Simulation summary

formula	symmetry	system	functional	remark	result
diamond cubic Si	Fd-3m	Sc on Si's site, net spin 0 μB at charge +1 and 1 μB at charge 0, in a metastable form at charge 0	DFT (r2SCAN)	it has rearranged away from the named sites; such barriers missed their lab check, and real ones can be far lower	Marcus barrier for hole capture in charge state 0 0.06 eV
α-quartz SiO2	P3221	interstitial H next to interstitial O, net spin 1 μB at charge 0 and 0 μB at charge -1, in a metastable form at charge 0	HISS	other motions may carry the capture; the carrier moves to other atoms on the way, and a lower barrier may exist; one vibration describes it poorly; such barriers missed their lab check, and real ones can be far lower	Marcus barrier for hole capture in charge state -1 0.05 eV
alpha-aluminum oxide	No. 167	P on the O site, spin magnetic moments of 1 and 0 μB in charge states +4 and +3, respectively	DFT (r2SCAN)	it has rearranged away from the named sites; an unsure charge correction; such barriers missed their lab check, and real ones can be far lower	Marcus barrier for conduction-band electron capture by the +4 charge state 1.55 eV; height of the crossing point above the initial-state minimum in the configuration coordinate diagram, hole capture at q = +3 0.08 eV; Marcus barrier for hole capture in charge state +3 0.05 eV
HfZrO4	Pc	Mn on Hf's site, net spin 4 μB at charge -1 and 5 μB at charge -2	DFT (r2SCAN)	the host also self-traps holes; such barriers missed their lab check, and real ones can be far lower	Marcus barrier for hole capture in charge state -2 0.24 eV
monoclinic hafnia	No. 14	S on the O site, 3-fold Hf-coordinated O site, mean distance 2.08 Å, total magnetic moment 0 μB for q = +6 and 1 μB for q = +5, metastable configuration for q = +6	HISS	it has rearranged away from the named sites; the same atoms are lower as another defect; one charge is never the lowest (negative U); an unsure charge correction; other motions may carry the capture; one vibration describes it poorly; such barriers missed their lab check, and real ones can be far lower	Marcus barrier for conduction-band electron capture by the +6 charge state 0.43 eV
GaN (gallium nitride)	-	defect pair of Mn on the Ga site and the Ga vacancy, spin magnetic moments of 5 and 4 μB in charge states 0 and -1, respectively	DFT (r2SCAN)	the spin is unsure; a lower electronic state was found; such barriers missed their lab check, and real ones can be far lower	Marcus barrier for conduction-band electron capture by the 0 charge state 0.73 eV; height of the crossing point above the initial-state minimum in the configuration coordinate diagram, hole capture at q = -1 0.28 eV; Marcus barrier for hole capture in charge state -1 0.24 eV
Ge (germanium)	-	Ge vacancy, spin magnetic moments of 1 and 0 μB in charge states -3 and -4, respectively	DFT (r2SCAN)	one charge would lose its carrier to a band; the carrier changes its orbital on the way; depends on the cell's size; such barriers missed their lab check, and real ones can be far lower	Marcus barrier for conduction-band electron capture by the -3 charge state 0.29 eV; Marcus barrier for hole capture in charge state -4 2.22 eV
GaAs (gallium arsenide)	-	Cr on the Ga site, spin magnetic moments of 2 and 3 μB in charge states +1 and 0, respectively	DFT (r2SCAN)	may be a broken-symmetry spin state; such barriers missed their lab check, and real ones can be far lower	Marcus barrier for conduction-band electron capture by the +1 charge state 0.95 eV; height of the crossing point above the initial-state minimum in the configuration coordinate diagram, hole capture at q = 0 0.00 eV; Marcus barrier for hole capture in charge state 0 0.00 eV
monoclinic ZrO2	P21/c	Li on Zr's site, net spin 1 μB at charge 0 and 0 μB at charge -1	hybrid DFT (HSE06)	the host also self-traps holes; such barriers missed their lab check, and real ones can be far lower	Marcus barrier for hole capture in charge state -1 0.00 eV
β-gallium(III) oxide	No. 12	Li on the Ga site, 4-fold O-coordinated Ga site, mean distance 1.84 Å, total magnetic moment 1 μB for q = -1 and 0 μB for q = -2, metastable configuration for q = -2	DD-r²SCAN	the host also self-traps holes; such barriers missed their lab check, and real ones can be far lower	Marcus barrier for hole capture in charge state -2 0.25 eV
4H-silicon carbide	No. 186	Be on the C site, C_k site, net magnetic moment 2 μB when the charge is 0 and 1 μB when it is -1	DFT (r2SCAN)	the same atoms are lower as another defect; the spin is unsure; such barriers missed their lab check, and real ones can be far lower	Marcus barrier for conduction-band electron capture by the 0 charge state 0.48 eV; Marcus barrier for hole capture in charge state -1 0.50 eV
beta-silicon nitride	No. 176	N on the Si site, spin magnetic moments of 1 and 0 μB in charge states +2 and +1, respectively	HISS	a lower electronic state was found; one vibration describes it poorly; from an extrapolated curve; such barriers missed their lab check, and real ones can be far lower	Marcus barrier for hole capture in charge state +1 0.17 eV
AlN (aluminum nitride)	-	Cd on the Al site, spin magnetic moments of 1 and 0 μB in charge states 0 and -1, respectively	hybrid DFT (HSE06)	such barriers missed their lab check, and real ones can be far lower	Marcus barrier for hole capture in charge state -1 0.08 eV
zinc-blende SiGe	No. 216	Y on the Si site, ordered alloy, total magnetic moment 1 μB for q = 0 and 0 μB for q = -1	hybrid DFT (HSE06)	such barriers missed their lab check, and real ones can be far lower	Marcus barrier for hole capture in charge state -1 0.03 eV
InGaZnO4 (IGZO)	No. 10	defect pair of Ga on the Zn site and the O vacancy, ordered cation arrangement, at the O site with 2 Ga and 2 Zn nearest neighbours, mean distance 1.99 Å, net magnetization 1 μB in charge state +2 and 0 μB in charge state +1, metastable structure in charge state +2	hybrid DFT (HSE06)	one charge is never the lowest (negative U); the pair isn't bound at some charges; such barriers missed their lab check, and real ones can be far lower	Marcus barrier for conduction-band electron capture by the +2 charge state 0.01 eV; height of the crossing point above the initial-state minimum in the configuration coordinate diagram, hole capture at q = +1 0.03 eV; Marcus barrier for hole capture in charge state +1 0.04 eV
sinoite (disilicon dinitride oxide)	-	Si vacancy, N↑ − N↓ equivalent to 1 μB at q = -1 and 0 μB at q = -2, higher-lying local minimum at q = -2	DFT (r2SCAN)	one charge is never the lowest (negative U); other motions may carry the capture; the carrier moves to other atoms on the way, and a lower barrier may exist; such barriers missed their lab check, and real ones can be far lower	Marcus barrier for hole capture in charge state -2 0.25 eV